compound & symmetry & system & method & result \\
\hline
AgSbSe2 & P4/mmm & +0.75% uniaxial strain along [110] & DFT (r2SCAN) & density of states N(E) averaged over approximately E$_F$ ± 0.2 eV 0.269 states/eV per atom; mean carrier speed at the Fermi energy 4.028 10⁵ m/s; energy relative to the unstrained structure 0.394 meV atom⁻¹; stress along the uniaxial loading direction (positive for tension) 0.737 GPa \\
WSSe & - & two-dimensional crystal, +4% uniaxial strain along the shortest lattice vector, other dimensions fixed & DFT (r2SCAN) & ionization potential 5.51 eV \\
NbS & P-6m2, no. 187 & - & MS2 & formation energy -0.99 eV per atom \\
LiIrIn$_2$ & Fm-3m, no. 225 & - & r2SCAN+SOC & density of states N(E) averaged over approximately E$_F$ ± 0.2 eV 0.354 states/eV per atom; mean carrier speed at the Fermi energy 8.798 10⁵ m/s \\
K2TaAsO6 & Fm-3m & - & DFT (r2SCAN) & formation energy -2.17 eV per atom \\
BiAlO3 & R3m & +1.2% biaxial strain in the (0001) plane & HSE06@PBE & computed electronic band gap 4.09 eV \\
WMoTe$_4$ & - & two-dimensional crystal, in-plane strain: +1.2%, biaxial & DFT-PBE & electron affinity χ 3.89 eV \\
NaSbF$_4$ & R-3m, no. 166 & - & DFT (LDA) & incompressibility 63 GPa \\